Ga$_{2}$LuYTe$_{6}$ [Cm, No. 8] was studied in DFT (LDA) (remark: doubtful: it includes the strain energy of another functional's geometry), where its energy of mixing from LuGaTe3 and YGaTe3 in the Cmc21 structure equals 0.364 meV/atom.